nickel monoboride (110) grown on titanium dioxide (101) [I4<sub>1</sub>/amd]; r2SCAN+rVV10 (remark: this method failed a lab check: work of separation); work of interfacial separation 1.04 J m⁻²
nickel(001)/4H-type silicon carbide (10−10) interface; r2SCAN+rVV10 (remark: this method failed its lab check); work of separation (WoS) 3.57 J m⁻²; work of adhesion (capped at twice the metal surface energy) 3.57 J m⁻²; Young contact angle θ<sub>Y</sub> 77 deg; vs experiment: Ni on SiC: work of adhesion 1.936 J/m² (ceramic, 1773 K, liquid metal, SiC hot-pressed with small B4C addition)
silver cobalt oxide (10-12) grown on magnesium selenide (100); r2SCAN+rVV10; work of interfacial separation 1.02 J m⁻²; d<sub>min</sub> (film–substrate) 1.95 Å; interfacial dipole energy 0.44 eV
zinc germanium nitride (010) grown on aluminum phosphide (110); r2SCAN+rVV10; work of interfacial separation 1.77 J m⁻²; d<sub>min</sub> (film–substrate) 1.76 Å; interfacial dipole energy -0.37 eV
barium magnesium tungstate (100) grown on silicon(100); r2SCAN+rVV10; work of interfacial separation 1.72 J m⁻²; d<sub>min</sub> (film–substrate) 1.69 Å; interfacial dipole energy -3.83 eV
lanthanum monosulfide (100) grown on lanthanum yttrium oxide (100); r2SCAN+rVV10 (remark: this method failed a lab check: work of separation); work of interfacial separation 0.98 J m⁻²
Fm-3m Pd(111) on C2/m HgCdO2(100); r2SCAN+rVV10 (remark: this method failed a lab check: work of separation); work of interfacial separation 1.53 J m⁻²
iron rhodium (100) grown on silicon(100); r2SCAN+rVV10 (remark: this method failed a lab check: work of separation); work of interfacial separation 3.79 J m⁻²
ferric oxide (01-12) grown on gadolinium scandate (110); r2SCAN+rVV10; work of interfacial separation 1.96 J m⁻²; d<sub>min</sub> (film–substrate) 1.85 Å; interfacial dipole energy 1.30 eV
Zr<sub>3</sub>Ge(110) grown on lithium zinc phosphide (110); r2SCAN+rVV10 (remark: this method failed a lab check: work of separation); work of interfacial separation 2.63 J m⁻²
V<sub>3</sub>Sn(100) grown on aluminum nitride (10-10); r2SCAN+rVV10 (remark: this method failed a lab check: work of separation); work of interfacial separation 2.71 J m⁻²
tetragonal barium titanate (100) grown on lead sulfide (110); r2SCAN+rVV10; work of interfacial separation 0.89 J m⁻²; d<sub>min</sub> (film–substrate) 2.49 Å; interfacial dipole energy 0.30 eV
titanium(10-11) grown on iridium(110); r2SCAN+rVV10; work of interfacial separation 6.78 J m⁻²; d<sub>min</sub> (film–substrate) 2.38 Å; contact potential difference Φ(Ti) − Φ(Ir) -1.03 eV
yttrium tetraboride (001) grown on molybdenum(100); r2SCAN+rVV10; work of interfacial separation 5.65 J m⁻²; d<sub>min</sub> (film–substrate) 2.17 Å; contact potential difference Φ(YB<sub>4</sub>) − Φ(Mo) 0.74 eV
titanium trialuminide (101) grown on dimolybdenum carbide (101); r2SCAN+rVV10; work of interfacial separation 4.48 J m⁻²; d<sub>min</sub> (film–substrate) 2.12 Å; contact potential difference Φ(TiAl<sub>3</sub>) − Φ(Mo<sub>2</sub>C) 0.44 eV
NdPdBi(110) grown on Si<sub>2</sub>CN<sub>4</sub>(100); r2SCAN+rVV10; work of interfacial separation 1.44 J m⁻²; d<sub>min</sub> (film–substrate) 2.18 Å; interfacial dipole energy -1.37 eV
tungsten disilicide (001) grown on HgCdTe<sub>2</sub>(001) [zincblende (100)]; r2SCAN+rVV10 (remark: this method failed a lab check: work of separation); work of interfacial separation 0.88 J m⁻²
lutetium nitride (100) grown on zinc selenide (110); r2SCAN+rVV10; work of interfacial separation 0.61 J m⁻²; d<sub>min</sub> (film–substrate) 2.08 Å; interfacial dipole energy -1.75 eV
technetium(0001) grown on Nb<sub>4</sub>AlC<sub>3</sub>(0001); r2SCAN+rVV10; work of interfacial separation 4.95 J m⁻²; d<sub>min</sub> (film–substrate) 2.63 Å; contact potential difference Φ(Tc) − Φ(Nb<sub>4</sub>AlC<sub>3</sub>) 0.19 eV
barium hexafluorostannate (01-12) grown on ZnO<sub>2</sub>H<sub>2</sub>(001); r2SCAN+rVV10; work of interfacial separation 0.71 J m⁻²; d<sub>min</sub> (film–substrate) 1.89 Å; interfacial dipole energy -0.17 eV
P21/m ZrSe3(001) on C2221 Y3TaO7(100); r2SCAN+rVV10; work of interfacial separation 0.37 J m⁻²; d<sub>min</sub> (film–substrate) 3.02 Å; interfacial dipole energy -0.05 eV
Cmce Bi2TeO6(010) on F-43m ZnS(100); r2SCAN+rVV10; work of interfacial separation 1.64 J m⁻²; d<sub>min</sub> (film–substrate) 2.00 Å; interfacial dipole energy -1.64 eV
P21/c Ba3As14(010) on F-43m BN(110); r2SCAN+rVV10; work of interfacial separation 0.42 J m⁻²; d<sub>min</sub> (film–substrate) 2.13 Å; interfacial dipole energy -0.36 eV
Co<sub>2</sub>FeAl(110) grown on calcium chromate (101); r2SCAN+rVV10 (remark: this method failed a lab check: work of separation); work of interfacial separation 2.02 J m⁻²
V<sub>3</sub>Sn(110) grown on nickel subsulfide (01-12); r2SCAN+rVV10; work of interfacial separation 4.55 J m⁻²; d<sub>min</sub> (film–substrate) 2.25 Å; contact potential difference Φ(V<sub>3</sub>Sn) − Φ(Ni<sub>3</sub>S<sub>2</sub>) -1.22 eV
magnesium diboride (10-10) grown on palladium thiophosphate (0001); r2SCAN+rVV10 (remark: this method failed a lab check: work of separation); work of interfacial separation 0.86 J m⁻²
TiGa<sub>3</sub>(112) grown on boron suboxide (01-12); r2SCAN+rVV10 (remark: this method failed a lab check: work of separation); work of interfacial separation 3.02 J m⁻²
I4/mmm OsAl2(110) on Pnma Sb2Se3(100); r2SCAN+rVV10; work of interfacial separation 1.30 J m⁻²; d<sub>min</sub> (film–substrate) 2.46 Å; interfacial dipole energy -0.29 eV
beryllium(0001)/scandium oxide (110) interface; r2SCAN+rVV10 (remark: this method failed its lab check); work of separation (WoS) 1.23 J m⁻²; work of adhesion (capped at twice the metal surface energy) 1.23 J m⁻²; Young contact angle θ<sub>Y</sub> 113 deg
Pmmn Cu3Sn(100) on I-42d AgInSe2(101); r2SCAN+rVV10 (remark: this method failed a lab check: work of separation); work of interfacial separation 1.09 J m⁻²
LuPd(110) grown on tin diselenide (0001); r2SCAN+rVV10 (remark: this method failed a lab check: work of separation); work of interfacial separation 2.36 J m⁻²
R-3c Ni3C(11-23) on Pnnm FeAs2(010); r2SCAN+rVV10 (remark: this method failed a lab check: work of separation); work of interfacial separation 2.45 J m⁻²